DFT results

At the HSE06+D3(BJ) level, a free-standing 2D crystal of ordered W0.4Mo0.6Se2 in Cm (1-layer) shows an E_vac − E_CBM of 3.70 eV.
According to r2SCAN+D3(BJ), the SrMgGe (001) surface in Pnma (4.2 Å thin film) has an E_vac − E_CBM of 1.87 eV.